Computed values

1. zinc-blende GeSi, Si-site Y (Y$_\text{Si}$), ordered model, charge +1, Y relaxed off the site: r²SCAN (remark: rough, as its electronic state depends on the k-points; sensitive to a small gap between the defect's levels) longitudinal spring constant between yttrium and its nearest germanium atom among the neighbors of its relaxed and initial positions 6.7 eV/Å², k$_{stretch}$(Y–Ge) for the 2nd nearest Ge neighbouring Y or its starting site 6.1 eV/Å², longitudinal spring constant between yttrium and its 3rd through 4th nearest germanium atoms among the neighbors of its relaxed and initial positions 4.9 eV/Å²